The (001) surface plane of orthorhombic ScIrGa (Pnma, orthorhombic) (t_film = 7.5 Å) was studied in HSE06 hybrid DFT, where its density of states within about 0.2 eV of the Fermi energy equals 0.617 states/eV per atom.

Within DFT (PBEsol), the (100) surface plane of tetragonal Sc4AsTe3 (I4/mmm, tetragonal) (t_film = 8.5 Å) is found to have a specific surface energy of 0.5 J/m2.

Within r2SCAN+rVV10, ScPt2Ga7 (Fmmm) is found to have a density of states within about 0.4 eV of the Fermi energy of 0.251 states/eV per atom.

Germanium on the antimony site in hexagonal Hf3Ti7Ga3Sb3 (P-62m, hexagonal) (sublattice concentration 1/6) was studied in HSE06 hybrid DFT, where its energy of substitution equals -0.4 eV.

A neutral gallium-on-sulfur antisite in a sheet of Ga2TeS (48 atoms per supercell, pure elements as reference) was studied in HSE06 hybrid DFT (remark: doubtful: it includes the strain energy of another functional's geometry), where its ΔE_f equals 2.7 eV.

Within r2SCAN+SOC, a neutral missing gold atom in tetragonal Pt4AuCu (P4/mmm, tetragonal) (24-site supercell) is found to have a density of states within about 0.4 eV of the Fermi energy of 1.000 states/eV per atom.

Platinum on the nickel site (site 3 of 4) in tetragonal PdNi7 (P4/mmm, tetragonal) (7.14% Pt doping) was studied in PBEsol+DMFT, where its largest long-lived d-shell local moment in the paramagnetic state equals 0.411 μ_B and its highest instantaneous on-site magnetic moment of the d electrons equals 1.055 μ_B.

A neutral missing selenium atom in tetragonal MnBi2Se4 (I41/amd, tetragonal) (28-site supercell) was studied in DFT (PBEsol), where its displacement d_max of the most displaced host atom equals 2.281 Å.

orthorhombic MgHg2S3 (Cmc21, orthorhombic) was studied in optPBE-vdW, where its E_f equals -0.6 eV per atom.

Within r2SCAN meta-GGA, zirconium on the niobium site in tetragonal TaNbW2 (P4/mmm, tetragonal) (sublattice concentration 1/8) is found to have a density of states within about 0.4 eV of the Fermi energy of 0.790 states/eV per atom.

The (100) surface plane of tetragonal Cd4MnS4Se (I-4, tetragonal) (t_film = 18.3 Å) was studied in HISS, where its calculated energy band gap equals 2.0 eV.

Within DFT (PBEsol), tetragonal CaIrCoSi2 (I-4m2, tetragonal) is found to have a V/N of 16 Å³ per atom.

orthorhombic Ni3Cu2Ga (Cmmm, orthorhombic) was studied in HSE06 hybrid DFT (remark: doubtful: it includes the strain energy of another functional's geometry), where its E_f equals -0.1 eV per atom.

Copper on the magnesium site in rhombohedral MgLa2GeO6 (R-3, rhombohedral) (sublattice concentration 1/4) was studied in DSH, where its calculated ε(lowest unoccupied) − ε(highest occupied) equals 6.883 eV, its total magnetic moment per cell equals 1 μ_B and its highest spin moment of any atom equals 0.906 μ_B.

The (010) surface of V5Ru6Si (Cmmm) (12.7 Å film) was studied in HSE06 hybrid DFT, where its calculated energy band gap equals 0.0 eV.

The (110) surface plane of orthorhombic CaPtAl4 (Cmcm, orthorhombic) (t_film = 12.1 Å) was studied in HSE06 hybrid DFT, where its density of states within about 0.2 eV of the Fermi energy equals 0.275 states/eV per atom.

tetragonal CoGa2 (P4/mmm, tetragonal) was studied in BEEF-vdW, where its E_f equals -0.2 eV per atom.

The (001) surface of IrBiP (P21/c) (5.9 Å film) was studied in r2SCAN meta-GGA, where its specific surface energy equals 1.1 J/m2.

orthorhombic Y2Ga4ScAlN8 (Amm2, orthorhombic) was studied in N12, where its median of the optical transition energies equals 5.818 eV.

Lithium on the vanadium site in cubic Y2V2O7 (Fd-3m, cubic) (sublattice concentration 1/8) was studied in r2SCAN meta-GGA, where its lattice parameter a equals 10.01 Å, its average nearest-neighbor distance at the 6-coordinate dopant site equals 2.075 Å and its ΔV/V (per-atom volumes) equals 0.310 %.

A neutral missing sulfur atom (site 6 of 6) in monoclinic TaMoS3Te (Pm, monoclinic) (24-site supercell) was studied in rVV10, where its density of states within about 0.4 eV of the Fermi energy equals 0.371 states/eV per atom.

Within r2SCAN meta-GGA, Ru substituting for Ge in D019 Fe3Ge (P63/mmc) (1 in 6) is found to have an energy of substitution of 1.5 eV.

Within DFT (PBEsol), the (100) surface plane of tetragonal NdCuGa3 (I4mm, tetragonal) (t_film = 4.2 Å) is found to have an electron spin polarization in an energy window around E_F of 54.74 % and a highest spin moment of any atom of 3.152 μ_B.

Sulfur on the selenium site in a sheet of bismuth selenobromide (sublattice concentration 1/12) was studied in vdW-DF3-opt1 (remark: doubtful), where its EA equals 4.9 eV.